{"formula": "CrGaBr2F", "sg": "#123", "case": "collinear AFM, moments changing sign from one (110) plane to the next", "xc": "TASK", "maximum local spin moment [Bohr magnetons]": 3.795}
{"formula": "Rn", "sg": "#229", "case": "P = 1.5 GPa", "xc": "r2SCAN+D3(BJ)", "calculated direct band gap [eV]": 5.423}
{"formula": "2H-zinc(II) selenide", "case": "ε_[11-20] = -1.5%, uniaxial", "xc": "r2SCANh", "calculated band gap [eV]": 2.40, "lab value": "unstrained ZnSe (wurtzite, P63mc): band gap 2.83 eV"}
{"formula": "BeCd2SSe2", "sg": "Imm2", "xc": "sX-LDA", "calculated band gap [eV]": 1.78}
{"formula": "NbAu3Zn2", "sg": "#123", "xc": "PET-OMat-S (machine-learned potential)", "volume [A^3/atom]": 16.7}
{"formula": "InAl3P4", "sg": "P-4m2", "xc": "PBEsol+D3", "remark": "doubtful: it includes the strain energy of another functional's geometry", "ΔE_f [eV/atom]": -0.48}
{"formula": "ordered Sn0.2Ge0.8Se", "sg": "#71", "case": "ε_[001] = -1%, uniaxial", "xc": "SOGGA11", "volume [A^3/atom]": 21.7}
{"formula": "Ag8CuIn3", "sg": "#156", "xc": "r2SCAN+SOC", "volume [A^3/atom]": 18.8}
{"formula": "Al6NAs5", "sg": "#146", "xc": "DFT-r2SCAN", "volume [A^3/atom]": 20.1}
{"formula": "MgCd3Hg2Te6", "sg": "#5", "xc": "TM", "calculated band gap [eV]": 0.70}
{"formula": "Pb2FeH6", "sg": "#225", "xc": "DFT-HSE06", "onset energy of strong light absorption (abs. coeff. 10/μm) [eV]": 3.460, "reflectance (589 nm) [%]": 24.66, "refractive index n (λ = 589 nm)": 2.973, "optical constant k at λ = 589 nm": 0.018, "refractive index n (λ = 193 nm)": 2.464, "optical constant k at λ = 193 nm": 2.997}
{"formula": "Co6N", "sg": "P-31m", "xc": "MACE-MPA-0 (machine-learned potential)", "bulk modulus [GPa]": 181}
{"formula": "Sc2Pt6B", "sg": "#225", "xc": "PET-MAD-S 1.6 (machine-learned potential)", "remark": "doubtful: the cell is unstable against strain in DFT", "Voigt–Reuss–Hill shear modulus [GPa]": 35.66, "VRH-averaged elastic modulus E [GPa]": 100.4, "elastic modulus C11 [GPa]": 283.4, "elastic modulus C12 [GPa]": 128.8, "elastic modulus C44 [GPa]": 19.98, "Poisson's ratio (Hill)": 0.407}
{"formula": "Ca2CdPBi", "sg": "#36", "xc": "MACE-MPA-0 (machine-learned potential)", "volume [A^3/atom]": 27.5}
{"formula": "Fe3Cd", "sg": "#223", "xc": "r2SCAN+rVV10", "DOS near E_F (about ±0.2 eV) [states/eV per atom]": 0.889, "spin polarization near the Fermi level [%]": -64.56, "maximum local spin moment [Bohr magnetons]": 2.893}
{"formula": "Lu2ScInN", "sg": "#123", "xc": "DFT-r2SCAN", "elastic modulus C33 [GPa]": 203.8, "elastic modulus C44 [GPa]": 83.65, "Poisson's ratio (Hill)": 0.193, "polycrystalline longitudinal sound velocity [km/s]": 4.891, "transverse acoustic velocity v_T in polycrystalline form [km/s]": 3.018, "elastic Debye temperature θ_D [K]": 368.1}